DFT results

TASK on r²SCAN geometries predicts that heavily doped β-Ga2O3 (C2/m) in which Ti occupies 1.67% of the Ga positions (N_Ti = 6.3×10²⁰ cm⁻³) (periodic array of neutral dopants, site beside 6 O, at the undoped r2SCAN lattice, no spin-orbit coupling) (remark: not checked against measurements) has a proportion of the CBM wavefunction residing on Ti of 1.8 % and a CBM exchange splitting ΔE_ex (minority − majority) of 0.003 eV.